Simulation summary

With RPBE, we obtain for a 4-atom Ru cluster on TiN(111), with a full layer of O in the places of the next N, and H on one O in three (lowest form found, unreacted with the surface) (remark: the same calculation in r2SCAN+rVV10 missed its lab check; rests on an intact structure that is metastable against reacting with the surface; its magnetic state differs between methods; an idealized termination) a binding energy per atom against isolated adatoms (positive if bound) of 2.01 eV, an energy to detach one atom as an isolated adatom of 3.04 eV, an energy per atom relative to the bulk metal of 2.93 eV, a binding energy per atom against free atoms (positive if bound) of 3.04 eV and an energy to split into adsorbed clusters of 2 and 2 atoms of 3.96 eV.